GGA-PBEsol gives In2Ga3As5 in R3m, No. 160 (ε_biax = +2% in the (0001) plane) a lattice constant a of 4.208 Å, a lattice constant c of 50.14 Å, a density of 5.271 g/cm³, a mean distance to the nearest neighbour of 2.500 Å, a shortest distance from In to its first shell of neighbours of 2.603 Å and a longest distance from In to its first shell of neighbours of 2.637 Å.

r²SCAN gives Cd2Bi2S4IBr in Cm, No. 8 a lattice constant a of 13.26 Å, a lattice constant b of 4.071 Å, a lattice constant c of 9.815 Å, a density of 6.136 g/cm³, a mean distance to the nearest neighbour of 2.664 Å and a β of the conventional cell of 92.43 °.